Simulation summary

Compound & Space group & Functional & Shear modulus [GPa] & Tensile modulus [GPa] & Poisson's ratio ν & Volumetric mass density [g/cc] & Bulk modulus (K) [GPa] & Universal anisotropy index A^U \\
\hline
Sc2Pt3AuSi4 & P-4m2 & r²SCAN & 32.4 & 91.2 & 0.41 & 9.83 & 161 & 0.69 \\
Y$_{2}$SnSe$_{4}$ & C2/m, No. 12 & r²SCAN+rVV10 & 22.6 & 58.2 & 0.29 & 4.97 & 45.1 & 0.20 \\